* Ag$_{3}$SBr (silver sulfide bromide) (R32): optB88-vdW (remark: doubtful: it includes the strain energy of another functional's geometry) E$_{form}$ -0.24 eV/atom
* Ga$_{3}$BP$_{3}$Sb (P3m1): GGA-PBEsol E$_{form}$ -0.01 eV/atom
* As$_{2}$Te$_{2}$S (R3m): PBE+D3(BJ) E$_{form}$ -0.04 eV/atom
* Mn$_{4}$N (tetramanganese nitride) (Pm$\bar{3}$m): SevenNet-0 (machine-learned potential) E$_{form}$ -0.15 eV/atom; vs observed: formation enthalpy -30.5 kcal/mol (ε, 298 K)
* In$_{5}$GaSb$_{6}$ (C2/m): PET-OMat-S (machine-learned potential) E$_{form}$ 0.05 eV/atom
* ordered NbS$_{1.5}$Se$_{0.5}$ (R3m): LDA (remark: doubtful: it includes the strain energy of another functional's geometry) E$_{form}$ -1.24 eV/atom
* HfMoN$_{2}$ (P$\bar{6}$m2): PET-OMAD-S (machine-learned potential) E$_{form}$ -1.08 eV/atom
* WReCo$_{2}$P$_{2}$ (Pmn2$_{1}$): rSCAN (remark: doubtful: it includes the strain energy of another functional's geometry) E$_{form}$ -0.35 eV/atom
* GdNiGa$_{2}$ (Cmmm): GGA-PBE E$_{form}$ -0.64 eV/atom
* Sn2S3Se (P3m1): r²SCAN (remark: doubtful: it includes the strain energy of another functional's geometry) E$_{form}$ -0.14 eV/atom
* BiSbSe$_{2}$Te (R3m): PET-OMAD-S+D3(BJ) (machine-learned potential) E$_{form}$ -0.27 eV/atom
* Li$_{4}$TiFe$_{3}$O$_{8}$ (C2/m): PBE+U E$_{form}$ -2.26 eV/atom